Calculated properties

Cu3Ga3SiSe8 in P-4 was studied in HSE, where its a equals 5.656 Å, its unit-cell edge length c equals 10.68 Å, its density equals 5.152 g/cm^3 and its nearest-neighbor distance averaged over all atoms equals 2.383 Å.